Computed values

Compound; Symmetry; System; Theory; Remark; Total magnetization of the cell [μ_B]; Maximum atom-resolved spin moment [μ_B]
orthorhombic silicon disulfide; Ibam, no. 72; P substitutional on S, 1 in 24; PBE+D3(BJ); -; 1; 0.313
monoclinic LaO8Ta2Y; C2, no. 5; neutral Ta monovacancy (site 1 of 2), 24-atom cell; PBEsol; -; 1; 0.265
cubic aluminum nitride (AlN); Fm-3m, no. 225; Pb substitutional on Al, 1 in 27; LDA; doubtful; 0.000; 0.000
monoclinic Cd6SSe5; Cm, no. 8; neutral Cd monovacancy (site 5 of 6), 24-atom cell; PBE+D3(BJ); doubtful; 0.336; 0.073